CoAl3 (Pm-3m)
functional: DFT-LDA
calculated band gap: 0.00 eV

ScBiMn2O6 (R3), +2.4% uniaxial strain along [0001]
functional: DFT-LDA
remark: doubtful: the gap is so narrow that the bands may be crossed or inverted
calculated band gap: 0.06 eV